{"formula": "diamond cubic Si", "sg": "Fd-3m", "case": "Ta on Si's site, charge -1, 2 unpaired electrons, no free-carrier scattering, 1e20 defects/cm³", "xc": "r²SCAN + T-matrix and Boltzmann transport", "remark": "this method missed its lab check on dopants that give free carriers; leaves out scattering by the defect's spin or reorientation", "defect contribution to the mean phonon scattering rate at 1 THz [ns⁻¹]": 1.4, "defect contribution to the mean phonon scattering rate at 1.5 THz [ns⁻¹]": 18, "defect contribution to the mean phonon scattering rate at 2 THz [ns⁻¹]": 640, "defect contribution to the mean phonon scattering rate at 3 THz [ns⁻¹]": 82, "defect contribution to the mean phonon scattering rate at 4 THz [ns⁻¹]": 190, "defect contribution to the mean phonon scattering rate at 6 THz [ns⁻¹]": 130}
{"formula": "gaseous GaHFCl⁻", "case": "doublet, anion of: chlorofluorohydridogallium", "xc": "ωB97X-D3(BJ)", "Hirshfeld spin population ρ_spin(F)": 0.05, "Hirshfeld spin population ρ_spin(Cl)": 0.08}
{"formula": "electron-induced ion-pair dissociation of gaseous W(CO)2(N2) into CO⁺ and W(CO)(N2)⁻", "xc": "r²SCAN-D4//ωB97X-D3(BJ)", "remark": "not checked against measurements", "Eth (thermochemical, 0 K) [eV]": 15.11}
{"formula": "amorphous InGaZnO4 of low density (5.53 g/cm³)", "case": "O atom (bonded to 2 In and 1 Zn; 3.43 Å from the defect) at an O vacancy holding one H (charge +1; as H on metal; the missing O was bonded to 3 In and 1 Ga; nearest metals Ga at 1.9 Å, In at 2.3 Å, In at 2.4 Å, In at 2.5 Å and In at 3.0 Å)", "xc": "r²SCAN", "remark": "such values missed their lab check; a learned potential made the glass", "¹⁷O quadrupolar coupling constant C_Q [MHz]": 4.45, "EFG asymmetry parameter η": 0.71}